Simulation summary

LAK predicts that Al6N2As3Sb in No. 156 has a volume per atom of 19.7 Å³/atom.